- VCrCoIr in Pmmm: DFT-r2SCAN plasma frequency 4.08 eV, rms Fermi velocity 3.57 ×10⁵ m/s, resistivity times mean free path 11.2 ×10⁻¹⁶ Ω m², lowest plasma frequency 2.84 eV, highest plasma frequency 5.00 eV, resistivity times mean free path along best axis 7.90 ×10⁻¹⁶ Ω m²